{"compound": "hydroxylated α-Al2O3(1-102), with 4.1 terminal OH and 4.1 bridging OH per nm²", "system": "O atom (in C5H7O2; bonded to C, and to Al of the surface; accepting an H bond from O; O-C 1.28 Å, O-surface Al 1.99 Å) of reacted acetylacetone (enol) (split into C5H7O2 (on Al) and H (on O)), coverage 0.82 per nm²", "method": "HSE06 ΔSCF on r²SCAN+rVV10 geometries", "remark": "not checked against measurements; other products may be lower", "core-level O 1s binding-energy shift (relative to O bonded to C in gaseous Hacac) [eV]": 0.05}